Simulation summary

GFN1-xTB (tight binding) run on GeSi2N4 (Pm) finished: calculated E_gap = 3.73 eV
HSE06@PBE run on Br₃ISr₂ (P6̄m2), +1.5% biaxial strain parallel to (101̄0) finished: calculated E_gap = 4.03 eV
PBEsol run on ZnSiN₂ (zinc silicon nitride) (P3m1), under uniaxial strain of +2% in the [0001] direction finished: calculated E_gap = 0.65 eV
LDA run on Ba2SrCaTi4O12 (I4/mmm) finished: calculated E_gap = 1.84 eV
revTPSS run on Cu₃GaNi₃Ta (Pmmm), pressure: 12 GPa finished: calculated E_gap = 0.00 eV
HSE06@PBE run on Al₂AsP (R3m), under uniaxial strain of -1.5% in the [11̄00] direction finished: calculated E_gap = 1.88 eV
HSE06@PBE run on Cd3ZnTe2Se2 (Amm2) finished: calculated E_gap = 1.18 eV
r²SCAN run on Nb₅P₈Ta₃ (P3m1) finished: calculated E_gap = 0.00 eV